First-principles data

crystal & symmetry & theory & result \\
\hline
Pb$_{3}$Te$_{2}$Cl$_{2}$ & C2/m & r2SCAN shifted to the HSE06 gap + spin-orbit coupling & static index of refraction (electronic only) 3.42; ε$_{inf}$ 11.7; real part of the complex refractive index at 589 nm 4.34; long-wavelength refractive-index anisotropy 1.101; double refraction for 589 nm light 1.907; absorption threshold for vertical transitions at α = 1 μm⁻¹ 0.87 eV \\
Rb$_{3}$Mn$_{2}$F$_{7}$ & I4/mmm & r2SCAN+U shifted to the HSE06 gap & static index of refraction (electronic only) 1.48; ε$_{inf}$ 2.20; real part of the complex refractive index at 589 nm 1.49; long-wavelength refractive-index anisotropy 0.001; double refraction for 589 nm light 0.001; Abbe number 80 \\
CsNaPdBi$_{2}$ & Cmcm & r2SCAN shifted to the HSE06 gap + spin-orbit coupling & static index of refraction (electronic only) 3.87; ε$_{inf}$ 14.9; real part of the complex refractive index at 589 nm 2.77; long-wavelength refractive-index anisotropy 0.270; double refraction for 589 nm light 0.762; absorption threshold for vertical transitions at α = 1 μm⁻¹ 0.88 eV \\
Na$_{5}$FeCl$_{8}$ & Cmmm & r2SCAN+U+rVV10 shifted to the HSE06 gap & static index of refraction (electronic only) 1.68; ε$_{inf}$ 2.84; real part of the complex refractive index at 589 nm 1.74; long-wavelength refractive-index anisotropy 0.019; double refraction for 589 nm light 0.028; Abbe number 16 \\